DFT results

| Crystal | Space group | System | Functional | Result |
|---|---|---|---|---|
| MgCd<sub>2</sub>Se<sub>3</sub> | P-3m1, trigonal | - | HSE06 | average volume per atom 22.2 Å³/atom |
| FePt2Ga | I4/mmm | neutral Pt vacancy, 32-atom cell | r2SCAN | near-Fermi-level density of states (DOS, window half-width ≈ 0.4 eV) 0.471 states/eV per atom; spin polarization ratio near the Fermi energy -50.14 %; total spin moment per cell 28.22 Bohr magnetons; maximum local spin moment 3.381 Bohr magnetons |